Simulation summary

InBiO4 [Cmmm], Cl substituting for O (next to 2 Bi and 1 In), 1 in 16 by HSE06 → substitutional energy 1.30 eV
Cr2Rh3 [I4/mmm, tetragonal] by GGA-PBEsol (remark: without LO-TO splitting) → highest optical phonon frequency at Γ 293 cm^-1
SrCa2N2(11-20) surface [P-3m1, trigonal], 11.8 Å film by HSE06 → ionization potential 3.14 eV
Nb4CoP [P4/mcc, tetragonal], B at the P position, 1 in 4 by AM05 (remark: doubtful: it includes the strain energy of another functional's geometry) → substitutional energy 1.19 eV
CdHgZnS3(100) surface [P2_1, monoclinic], 18.1 Å film by HISS → theoretical energy gap 2.61 eV
HfRuGa5 [P4/mmm, tetragonal], Ti at the Hf position, 1 in 4 by HSE06 → DOS near EF (about ±0.4 eV) 0.289 states/eV per atom
Ti3In2Se6(010) surface [C2/m, monoclinic], 10.6 Å film by GGA-PBEsol → DOS near EF (about ±0.2 eV) 0.479 states/eV per atom
La2Au4AgGa3 [C222, orthorhombic], Li at the Au position (site 2 of 3), 1 in 12 by HISS → DOS near EF (about ±0.4 eV) 0.454 states/eV per atom
MnCo2Sn [Fm-3m, cubic], Bi at the Mn position, 1 in 8 by BEEF-vdW → DOS near EF (about ±0.4 eV) 0.389 states/eV per atom, spin polarization around the Fermi energy 43.79 %, M_tot per cell 38.1 μB, maximum local spin moment 3.299 μB
Pt3Te2(0001) surface [R32, rhombohedral], 10.6 Å film by r²SCAN+SOC (remark: doubtful: it includes the strain energy of another functional's geometry) → γ_surf 0.90 J/m^2
NaBH3 [P-1], neutral B vacancy, 60-atom cell by GGA-PBEsol → M_tot per cell 1 μB, maximum local spin moment 0.025 μB
TiHf2NbO8 [Cmmm, orthorhombic], neutral O monovacancy (next to 2 Hf and 1 Nb), 24-atom cell by r²SCAN (remark: doubtful: the cell's symmetry or starting geometry may have kept it from a lower structure) → average outward displacement of the defect's nearest neighbors -0.069 angstrom, maximum host-atom displacement 0.169 angstrom
MnAu6Ag2 [C2/m, monoclinic] by r²SCAN → DOS near EF (about ±0.4 eV) 0.273 states/eV per atom, spin polarization around the Fermi energy -4.41 %, maximum local spin moment 4.215 μB
Ru2PtCuAl2(110) surface [P4/mmm, tetragonal], 4.3 Å film by HSE06 → WF 4.58 eV
SrCu2O3 [Cmmm] by MN15-L → DOS near EF (about ±0.4 eV) 0.289 states/eV per atom
ZrVSb, slab cut parallel to the (100) plane, about 8 Å thick (on the ordered crystal's own axes) by PBEsol+DMFT → largest screened d-shell local moment in the paramagnetic phase 0.922 μB, instantaneous d-shell moment (maximum over sites) 2.209 μB, mass enhancement m*/m 1.485
MgCd4Se2Te3 [Cm, monoclinic] by MACE-MPA-0+D3(BJ) (machine-learned potential) → ΔHf -0.54 eV atom⁻¹
LaIrGe2Si [I4mm, tetragonal] by vdW-DF2 → DOS near EF (about ±0.2 eV) 0.338 states/eV per atom
SrSnS2 [P2_1/m, monoclinic] by GGA-PBEsol → softest optical mode frequency at q = 0 (negative if unstable) 41.50 cm^-1
Sr5InGa5 [P-6m2], La substituting for Sr (5-fold site), 1 in 15 by optB88-vdW → DOS near EF (about ±0.4 eV) 0.529 states/eV per atom
Ca2LuSbO6(11-20) surface [R-3, rhombohedral], 11.4 Å film by HSE06 → γ_surf 1.24 J/m^2
Mn2Co3Ni3 [P4mm], Cu substituting for Co (next to 4 Co, 4 Mn and 4 Ni), 16.7% Cu by GGA-PBEsol → DOS near EF (about ±0.4 eV) 1.266 states/eV per atom, spin polarization around the Fermi energy 31.03 %, M_tot per cell 14.13 μB, maximum local spin moment 2.656 μB
ZnGa2Se4 [P-42m, tetragonal], Al at the Ga position, 1 in 8 by TPSSh → theoretical largest gap near EF 2.063 eV, theoretical HOMO-LUMO gap 2.063 eV; vs measured: undoped ZnGa2Se4 (phase not stated): band gap = 2.2 eV (298 K, approximate; structure uncertain)
InAl5P2As4 [P1, triclinic], neutral As monovacancy (site 3 of 4), 24-atom cell, from the pure elements by PET-OMat-S+D3(BJ) (machine-learned potential) → ΔEf 3.36 eV
Y2Ni2Sn [P4/mbm, tetragonal] by GGA-PBEsol → ΔHf -0.63 eV atom⁻¹
CsLiCu2Br4 [I222, orthorhombic], neutral Cu monovacancy, 32-atom cell, from the pure elements by SevenNet-l3i5+D3(BJ) (machine-learned potential) → ΔEf -0.55 eV
Ta2WMoSe8 [P3m1], V substituting for Ta (site 2 of 2), 1 in 6 by r²SCAN+D3(BJ) → DOS near EF (about ±0.4 eV) 0.248 states/eV per atom, spin polarization around the Fermi energy -7.03 %, M_tot per cell 2.956 μB, maximum local spin moment 1.702 μB
WRh(101) surface [P4/mmm, tetragonal], 11.2 Å film by LDA → WF 5.16 eV
MnAu2Ag(100) surface [I-4m2, tetragonal], 6.0 Å film by LDA → DOS near EF (about ±0.2 eV) 0.466 states/eV per atom, maximum local spin moment 4.147 μB
MgCu4In [F-43m], Fe substituting for Cu, 1 in 16 by MACE-MPA-0 (machine-learned potential) → substitutional energy 0.79 eV
BaAg2InSe4(100) surface [I-42m, tetragonal], 3.6 Å film by r²SCAN → DOS near EF (about ±0.2 eV) 1.288 states/eV per atom
In2Ga3Al3N8 [R3m, rhombohedral], C at the N position (site 1 of 8), 12.5% C by AM05 → theoretical HOMO-LUMO gap 0.000 eV